Calculated properties

With hybrid DFT (HSE06), we obtain for the (100) face of β-BaB$_{4}$O$_{7}$ (terminated by 2 O, with 2 B beneath, from the bulk band edges) an ionization potential of 7.4 eV.
Calculations on the (010) face of GaNaK$_{2}$P$_{2}$ in Ibam, #72 (K-terminated, with P beneath, from the bulk band edges) with hybrid DFT (HSE06) yield an ionization potential of 2.4 eV.
Calculations on the (001) face of MoBaOF$_{4}$ in Pbcm, #57 (terminated by half a plane of O, with F beneath, from the bulk band edges) with hybrid DFT (HSE06) yield an ionization potential of 5.8 eV.
Calculations on the (111) face of SnZn$_{2}$O$_{4}$ in Cmmm, #65 (terminated by 2 O, with Zn beneath, from the bulk band edges) with hybrid DFT (HSE06) yield an ionization potential of 7.2 eV. In the lab, SnZn2O4 (Fd-3m) shows an ionisation energy of 7.94 eV.